DFT results

* Ni at the (10-12)[1-210] symmetric tilt grain boundary in hcp Ru, substituting for Ru 1.9 Å from the boundary plane, one solute atom per 0.69 nm²: r2SCAN meta-GGA (remark: this method missed its lab check) impurity segregation energy with respect to the substitutional position in bulk Ru (negative = attractive) -0.21 eV
* tungsten at the coincidence-lattice interface between Ru(0001) and the N-terminated (000-1) face of wurtzite-structure AlN, substituting at the most open Ru lattice site, areal density one solute per 0.76 nm², 4:3 cell matching, rotation angle 30°, AlN in-plane strains of 0.5% and 0.5%: r2SCAN meta-GGA (remark: not checked against measurements; an idealized interface, with no sites tried inside the AlN) impurity segregation energy with respect to the substitutional position in bulk Ru (negative = attractive) -0.46 eV
* Ta at the coincidence interface of Ru(0001) with bcc Ta(110), one solute atom per 0.76 nm², matched at 6:5 surface cells, rotated by 19.5°, Ta strained by 0.2% and -1.8%: DFT (PBEsol) (remark: not checked against measurements; an idealized interface, with no sites tried inside the Ta) segregation energy at the most stable site, relative to a substitutional site in bulk Ru (negative = favorable segregation) -0.18 eV
* nickel at the coincidence interface joining Ru(0001) to β-Si3N4(0001), solute substitution for Ru at a distance of 1.1 Å from the interface plane, one solute per 1.58 nm², 25:3 surface-cell coincidence, 30° rotation, strain on Si3N4 2.6% and 2.6%: r2SCAN meta-GGA (remark: not checked against measurements; an idealized interface, with no sites tried inside the Si3N4) impurity segregation energy with respect to the substitutional position in bulk Ru (negative = attractive) -0.49 eV
* Ta at the Ru(0001)/TiN(111) coincidence interface with Ti-terminated TiN, area per solute 1.01 nm², supercell with 16:13 surface cells, rotation angle 13.9°, in-plane strains in TiN of 0.3% and 0.3%: r2SCAN meta-GGA (remark: not checked against measurements; an idealized interface, with no sites tried inside the TiN) segregation energy at the most stable site, relative to a substitutional site in bulk Ru (negative = favorable segregation) -0.18 eV